Simulation summary

A-lanthanum(III) oxide, Zr$_{La}$-O$_{i}$, charge -1, C3 but nearly C3v symmetry, atom: the defect's O, with 1 Zr, 6 O and 3 La as neighbours; r2SCAN meta-GGA; on-site force constant (stiffest axis, with all other atoms held) 25.1 eV/Å²; on-site force constant (middle axis, with all other atoms held) 4.83 eV/Å²; on-site force constant (softest axis, with all other atoms held) 4.77 eV/Å²